Ba3Pt7Ga2 [C2/m]; PBEsol (remark: doubtful: it relaxed to a cell whose proportions differ from the given one's by over 8%); elastic constant C<sub>33</sub> 202.5 GPa; elastic constant C<sub>44</sub> 44.99 GPa; Poisson's ratio (Voigt–Reuss–Hill average) 0.316; isotropic aggregate V<sub>P</sub> 3.763 km s⁻¹; transverse wave speed c<sub>T</sub> in a polycrystalline solid 1.952 km s⁻¹; Debye temperature derived from elastic moduli 240.6 K